{"compound": "Cs2NiSbP", "space_group": "P21/m", "method": "DFT (r2SCAN)", "net magnetic moment μ [μ_B/atom]": 0.0}